Q: What does r2SCAN give for monoclinic Al₄As₂PSb (Pm) (remark: doubtful: it includes the strain energy of another functional's geometry)?
A: The energy of mixing from Al4As3Sb and Al4P3Sb in the Pmm2 structure is 4.092 meV/atom.